[LDA] (0001)-oriented ilmenite MgSnO3 surface, 9.3 Å thick layer: conduction band minimum below the vacuum level = 3.15 eV